- Ag2CuFr3Sb2 [C2/m, no. 12]: DSH theoretical bandgap energy 2.05 eV